{"compound": "IrSi", "space_group": "Pnma, orthorhombic", "system": "vacancy-assisted Ag migration, Si-site species + V_Si pair, cell setting with b < a < c", "method": "optB86b-vdW on r2SCAN geometries", "remark": "not checked against measurements; activation energies built on it missed their lab check", "activation energy for migration in the [010] direction [eV]": 1.07, "upper bound on the migration barrier for three-dimensional diffusion [eV]": 1.98, "highest transition-state energy among the impurity hops, referenced to the ground-state impurity–vacancy complex [eV]": 0.26}
{"compound": "HfZrO4", "space_group": "Pc, monoclinic", "system": "Ti-Sc pair (Ti_Hf–Sc_Hf), polar orthorhombic phase, Hf and Zr in alternate (001) planes, charge 0, spin 1/2, about C1 symmetry, nucleus: Ti with 7 O at 1.86 to 2.34 Å, part of the defect, 2.16 Å from the atom with the most spin", "method": "r2SCAN on HSE06 geometries", "remark": "a lower, rearranged state exists", "net spin within the atom's Voronoi cell [electrons]": -0.030}
{"compound": "monoclinic HfO2", "space_group": "P2_1/c, monoclinic", "system": "S-Nb pair (S_O–Nb_Hf), most favourable atomic arrangement for each defect charge", "method": "DFT-r2SCAN", "remark": "not checked against measurements", "relaxation volume of the defect with charge 0 [Å^3]": 2.4}
{"compound": "the reaction HCl* → Cl* + H* on Al-terminated Ni2Al3(10-11)", "method": "optB88-vdW//rev-vdW-DF2", "remark": "not checked against measurements", "surface reaction energy ΔE, each adsorbate in its own cell [eV]": -2.33}
{"compound": "interstitial oxygen near the 4H-SiC(1-100)/SiO2 interface", "system": "interface 2, 0.1 Å into a-SiO2, charge +2: bonded to 1 C + 2 Si, charge -2: bonded to 2 Si", "method": "DFT-HSE06", "remark": "one site in one model; its rebonding leaves an atom further out short of a bond; its depth differs with its charge; this method missed its lab check; includes rebonding", "configuration-coordinate difference ΔQ between the 0 and -2 charge states [amu^½ Å]": 24.4}
{"compound": "initially bare InP(110), after adsorbing 16.3 O per nm²", "system": "1.47 nm² cell", "method": "RPBE//r2SCAN+rVV10", "remark": "a rebuilt layer, which a real surface needn't reach; r2SCAN+rVV10 missed its lab check on level shifts", "shift of the vacuum level from the unmodified surface, relative to the potential deep in the slab [eV]": 1.20}
{"compound": "β-Ga2O3", "system": "Sn-Mg pair (Sn_Ga–Mg_Ga), charge +1, spin 1/2, on the Ga site with 6 O at a mean 2.00 Å and the Ga site with 6 O at a mean 2.00 Å, about C1 symmetry, nucleus: Ga with 4 O at 1.81 to 1.92 Å, 1.92 Å from the atom with the most spin", "method": "r2SCAN on HSE06 geometries", "⁶⁹Ga quadrupole coupling constant [MHz]": 29.8, "net spin within the atom's Voronoi cell [electrons]": -0.006}
{"compound": "amorphous In-Ga-Zn oxide (In:Ga:Zn = 2:3:1)", "system": "O atom (neighbours Zn at 1.93 Å (which has 4 O), In at 2.08 Å (4 O), In at 2.10 Å (5 O); 2.38 Å from the defect) at an O vacancy holding two H (charge 0; as two H on metals; the missing O was bonded to 2 In and 1 Ga; nearest metals Ga at 1.8 Å, In at 2.1 Å, In at 2.5 Å, Ga at 3.0 Å and Zn at 3.0 Å)", "method": "HSE06 on r2SCAN geometries", "remark": "such values missed their lab check; a learned potential made the glass", "electric quadrupole coupling constant C_Q of the O-17 nucleus [MHz]": 4.97, "asymmetry η_Q of the quadrupole coupling tensor": 0.26}
{"compound": "a-InGaO (In:Ga = 1:2)", "system": "In atom (bonded to 6 O; to 5 O without the defect; 2.58 Å from the defect) at interstitial H (charge +1; as a hydroxyl; nearest metals Ga at 2.4 Å, In at 2.6 Å, In at 2.7 Å, In at 3.0 Å and Ga at 3.1 Å)", "method": "DFT-r2SCAN", "remark": "not checked against measurements; a learned potential made the glass; without the cell's charged background, about 0.2 eV higher per unit of positive charge; with the core hole its sign may differ", "initial-state In 1s core-level binding energy shift relative to the In average in the defect-free film [eV]": 0.08, "ΔE_B(In 1s, initial state) with respect to the same site in the defect-free cell [eV]": 0.40}
{"compound": "Al7BN8", "space_group": "Cm", "system": "Ce on Al's site, an ordered alloy, on the 4b site with 4 N neighbours at a mean 1.90 Å", "method": "DD-RSH-CAM", "remark": "less sure for a partly filled d or f shell; not checked against measurements", "E(2+/+) - E_VBM [eV]": 0.77, "E_CBM - E(2+/+) [eV]": 5.13, "E(+/0) - E_VBM [eV]": 3.27, "E_CBM - E(+/0) [eV]": 2.62}
{"compound": "aqueous NH3-assisted hydrolysis intermediate for Ge-Si bond scission in the SiGe model cluster GeH(SiH3)2-SiH3", "system": "3 further explicit waters, etchant at 1 mol/L, direct path with no adduct; at this point: with the bond broken and a new group on the center", "method": "ωB97M-V/SMD//B3LYP-D4", "IAO partial charge of the central Ge [e]": 0.46, "IAO atomic charge on the departing Si atom [e]": -0.27, "Wiberg bond index (WBI) for the new Ge-O bond": 0.71}
{"compound": "Ge-Ge bond of the SiGe cluster model GeH(SiH3)2-GeH3 undergoing oxidation by peroxyacetic acid in aqueous solution", "system": "oxidation in a single elementary step, 1 molar etchant, 3 more waters included explicitly", "method": "r2SCAN-D4/SMD//B3LYP-D4", "remark": "this method missed its lab check", "ΔG‡ relative to separated reactants for 2 Ge-O bonds forming, Ge-Ge bond breaking, O-O bond breaking and H transfer, 25 °C [kJ/mol]": 94.1}
{"compound": "the aqueous cleavage of the Ge-Si bond of Ge(SiH3)(OH)2-SiH3 (a cluster model of SiGe) by water", "system": "4 further explicit waters, in pure water, associative path", "method": "LC-ωPBE-D3(BJ)/SMD//B3LYP-D4", "remark": "this method missed its lab check; in ωB97M-V/SMD it lies below a neighboring minimum, so is no barrier from that side", "G_rel of the 1st TS (Ge–O formation with 2-fold H transfer, 25 °C, separated reactants as reference) [kJ/mol]": 88.0}
{"compound": "α-cristobalite SiO2(101) with 4.9 single silanols per nm²", "system": "those unreacted O-H bonds that were held in place (5 per cell) around the step O-HfCl3* + H2Se → O-HfCl2(SeH)* + HCl (earlier: HfCl4 binds at O-H and loses Cl as HCl), 1.6 nm² cell", "method": "finite-field PBEsol", "remark": "not checked against measurements; each bond is taken as a local mode", "pre-reaction IR intensity summed over their stretching modes, with the field perpendicular to the surface [km/mol]": 162}
{"compound": "anatase TiO2", "system": "Mg-F pair (Mg_Ti–F_O), charge 0, spin 1/2, about C2v symmetry, nucleus: O with 2 Ti at 2.07 Å and 1 Mg at 2.17 Å, with the most spin", "method": "r2SCAN on HSE06 geometries", "remark": "this charge is never the stable one; in a test radical the isotropic part was over 25% off the all-electron value", "isotropic ¹⁷O HFCC [MHz]": -98.4, "anisotropic ¹⁷O hyperfine coupling constant b (A∥ = a + 2b) [MHz]": -124}
{"compound": "elementary step H2O* + I* → HI* + OH* on Co/Si-terminated CoSi2(110)", "method": "optB88-vdW//rev-vdW-DF2", "remark": "not checked against measurements", "surface reaction energy ΔE, each adsorbate in its own cell [eV]": 0.40}
{"compound": "gas-phase ion-pair formation e⁻ + Sb(NMe2)3 → Sb(NMe2)2⁻ + NMe2⁺ (rearranged) + e⁻", "method": "r2SCAN-D4//ωB97X-D3(BJ)", "remark": "not checked against measurements", "thermodynamic energy threshold E_thr at 0 K [eV]": 7.07}
{"compound": "bare RuAl(110) surface", "system": "ordered monolayer of the carboxylic acid C13H10O2 (R-COOH → RCOO* + ½ H2, R = biphenyl-4-yl), 3.99 molecules/nm², 2 per cell", "method": "BEEF-vdW on rev-vdW-DF2 geometries", "remark": "not checked against measurements; r2SCAN+rVV10's magnetism here may be an artefact", "energy of reaction per attached molecule starting from the unfunctionalised substrate and the gas (negative if downhill) [eV]": -1.65, "bare-substrate work function [eV]": 4.91}
{"compound": "Rh", "space_group": "Fm-3m, cubic", "system": "free-standing [110] nanowire (d = 1.67 nm), 43 atoms/cell", "method": "PBEsol on rescaled r2SCAN geometries", "remark": "functionals differ widely on its moments", "electronic density of states at the Fermi energy, N(E_F) [states/(eV atom)]": 1.62}
{"compound": "β-Si3N4(0001) terminated with 6.0 NH2 and 6.0 NH groups per nm²", "system": "reaction N-Ta(NH2)(NMe2)3* + NH3 → N-Ta(NH2)2(NMe2)2* + HNMe2 (co-reactant's ligand exchange; following N-H* + Ta(NMe2)5 → N-Ta(NMe2)4* + HNMe2 and then N-Ta(NMe2)4* + NH3 → N-Ta(NH2)(NMe2)3* + HNMe2; the grafted Ta is bonded to one NH of the surface), simulation cell of area 1.50 nm²", "method": "r2SCAN+rVV10", "ZPE contribution to E_a (from the adsorbed state) [eV]": -0.16, "ZPE contribution to the barrier height measured from the separated reactants [eV]": -0.03, "zero-point correction to the adsorption energy of the unreacted molecule [eV]": 0.13, "reaction zero-point energy change ΔZPE (infinitely separated reactants to infinitely separated products) [eV]": 0.10}
{"compound": "Si", "space_group": "Fd-3m, cubic", "system": "Au_Si at the perfect screw dislocation, Burgers vector 1/2⟨110⟩, line along ⟨110⟩, core structure: glide set, reconstructed with a double period, one defect per 15.4 Å of line", "method": "DFT-r2SCAN", "remark": "this method missed its lab check", "binding energy to the dislocation (positive = attractive) at a Fermi level 0.21 eV above the VBM [eV]": 1.57, "binding energy to the dislocation (positive = attractive) at a Fermi level 0.57 eV above the VBM [eV]": 1.64}
{"compound": "aqueous-phase reaction of H3PO4, aided by H3O⁺, with the silicon nitride model compound Si(NHSiH3)F2-NHSiH3 to break the Si–N bond", "system": "3 extra explicit H2O, [preassociated etchant] = 1 M, associative mechanism", "method": "ωB97M-V/SMD//B3LYP-D4", "remark": "this method missed its lab check; ωB97M-V's Si-N barriers are far below those from measured etch rates", "gas-phase electronic contribution to the activation free energy at 25 °C [kJ/mol]": -36.8, "implicit solvation contribution to the free energy barrier at 25 °C [kJ/mol]": 18.5, "zero-point energy contribution to the Gibbs free energy of activation at 25 °C [kJ/mol]": 13.3, "ΔH_therm contribution to ΔG‡(25 °C) [kJ/mol]": 1.4, "entropy correction (-TΔS) to the Gibbs activation energy at 25 °C [kJ/mol]": 54.2}
{"compound": "exchange reaction GeH4(g) + SiCl4(g) → GeH3Cl(g) + SiHCl3(g)", "method": "transition-state theory with Eckart tunneling on PW6B95-D3(BJ)//ωB97X-D3(BJ)", "remark": "not checked against measurements", "common logarithm of the high-pressure limiting rate coefficient in cm³ molecule⁻¹ s⁻¹ at 100 °C": -39.7, "common logarithm of the high-pressure limiting rate coefficient in cm³ molecule⁻¹ s⁻¹ at 200 °C": -34.0, "common logarithm of the high-pressure limiting rate coefficient in cm³ molecule⁻¹ s⁻¹ at 300 °C": -30.3, "common logarithm of the high-pressure limiting rate coefficient in cm³ molecule⁻¹ s⁻¹ at 400 °C": -27.6}
{"compound": "product complex of the gas-phase silylation WH2Cp2 + Si2Cl6 → WH(SiCl3)Cp2 + SiHCl3", "system": "spin singlet", "method": "ωB97X-D3(BJ)", "Si–H distance (bond formed in the reaction) [Å]": 1.46, "Mayer bond order (MBO) of the Si–H bond created during the reaction": 0.94}